DFT results

A free-standing 2D crystal of trigonal RuI3 (P-31m, No. 162) (1 layer) was studied in r²SCAN+D3(BJ), where its average distance from each atom to its closest neighbor equals 2.681 angstrom, its thickness between the outermost atoms equals 3.058 angstrom and its lattice parameter a equals 6.924 angstrom.

Within DFT-LDA, the (101) surface of Ba3Mg2 (P4/mmm) (8.4 Å film) (remark: doubtful) is found to have a N(E) within ~0.2 eV of E_F of 1.276 states/eV per atom.

Within DFT (PBEsol), rhombohedral ZrBaO3(10-10) surface (R-3c, No. 167) (5.1 Å film) is found to have an ionisation energy of 4.35 eV.

Within DFT (PBEsol), orthorhombic AlPtLu(001) surface (Pnma, No. 62) (11.5 Å film) is found to have a surface energy σ of 1.74 J m⁻².

Within DFT (r2SCAN), a Zn atom occupying a Ga lattice site (Zn_Ga) (4-fold site) in monoclinic Ga2PdY2 (C2/m, No. 12) (8.33% Zn) is found to have a N(E) within ~0.4 eV of E_F of 0.648 states/eV per atom.

hexagonal VNbLi2Se4(11-20) surface (P-6m2, No. 187) (8.6 Å film) was studied in DFT (PBEsol) (remark: doubtful), where its max. atomic spin moment m_s equals 0.810 μB.

Within DFT (PBEsol), a Ga atom occupying an Au lattice site (Ga_Au) (next to 9 Au and 3 Sn) in zeta′-SnAu5 (1 in 20) (remark: doubtful) is found to have a substitutional energy of -0.12 eV.

A neutral In monovacancy (V_In) (site 2 of 4) in monoclinic In5CuSe8 (C2, No. 5) (28-atom cell) was studied in DFT (r2SCAN) (remark: doubtful: the moment doesn't fit the electron count, so bands are partly filled on this k-mesh), where its net spin magnetisation per cell equals 1.167 μB and its max. atomic spin moment m_s equals 0.166 μB.

Within DFT (PBEsol), a W atom occupying a Mo lattice site (W_Mo) in rhombohedral Fe3MoHf2 (R-3m, No. 166) (1 in 4) (remark: not the ground state) is found to have a N(E) within ~0.4 eV of E_F of 1.053 states/eV per atom, a spin polarisation near the Fermi level of -16.90 %, a net spin magnetisation per cell of 6.162 μB and a max. atomic spin moment m_s of 0.683 μB.

Within DFT (PBEsol), vacancy-ordered double perovskite SnCs2Br6(111) surface (Fm-3m, No. 225) (18.7 Å film) is found to have an ionisation energy of 6.24 eV.

rhombohedral Al4CuIr2(0001) surface (R-3m, No. 166) (13.3 Å film) was studied in DFT (PBEsol), where its E_vac − E_F equals 3.98 eV.

Within hybrid DFT (HSE06), a neutral P monovacancy (V_P) (site 3 of 5) in orthorhombic GaIn5P5As (Pmm2, No. 25) (24-atom cell) is found to have a computed largest energy gap near the Fermi level of 0.477 eV and a computed electronic gap between occupied and empty levels of 0.000 eV.

tetragonal Ni2CeAs2 (P4/nmm, No. 129) was studied in MACE-MPA-0 (machine-learned potential), where its volume equals 16.7 Å³/atom.

Within r²SCAN+rVV10+SOC, hexagonal Zr5Sb3As (P63/mcm, No. 193) is found to have a N(E) within ~0.4 eV of E_F of 0.527 states/eV per atom.

tetragonal AuRh2La2(100) surface (P4/mbm, No. 127) (3.7 Å film) was studied in HSEsol+SOC (remark: doubtful: it includes the strain energy of another functional's geometry), where its surface energy σ equals 1.15 J m⁻².

Within hybrid DFT (HSE06), an In atom occupying an Al lattice site (In_Al) in hexagonal Al2Ag3La (P6/mmm, No. 191) (1 in 12) is found to have a N(E) within ~0.4 eV of E_F of 0.459 states/eV per atom.

The (10-10) surface of TaAu5 (P-62m) (4.3 Å film) was studied in optB88-vdW, where its computed VBM–CBM gap equals 0.00 eV.

A free-standing 2D crystal of monoclinic Ti2Zr3S10 (C2/m, No. 12) (2 layers) was studied in DFT-LDA, where its ionisation energy equals 6.34 eV.

Within optB86b-vdW, a neutral Ge-on-Ga antisite in LaZn2GaGe (P4/nmm) (40-atom cell, from the pure elements) (remark: doubtful: it includes the strain energy of another functional's geometry) is found to have an energy of formation of 0.27 eV.

Within HSE06+D3(BJ), a free-standing 2D crystal of monoclinic W2Ta2S7Se (Cm, No. 8) (1 layer) is found to have a computed E_g^dir of 0.576 eV.

Within r²SCAN+D3(BJ), orthorhombic SnAg5Sc6(001) surface (Immm, No. 71) (7.2 Å film) is found to have an E_vac − E_F of 3.71 eV.

Within DFT (PBEsol), a neutral Au monovacancy (V_Au) (site 2 of 3) in orthorhombic Au3Mn (Fmmm, No. 69) (32-atom cell) is found to have a N(E) within ~0.4 eV of E_F of 0.411 states/eV per atom, a net spin magnetisation per cell of 0.000 μB and a max. atomic spin moment m_s of 4.193 μB.

Within CHGNet 0.3.0 (machine-learned potential), triclinic Al7Ru4Sb (P1, No. 1) (middle pair) (remark: doubtful: the cells may differ in a second way, such as a distortion that only some of them made, so their differences needn't come from the stated change) is found to have an E_int of the pair (< 0 for attraction) of -0.041 eV.

Within DFT (PBEsol), a neutral Sr interstitial in Sr2IrZn (R3m) (28-atom cell, from the pure elements) is found to have an energy of formation of 1.64 eV.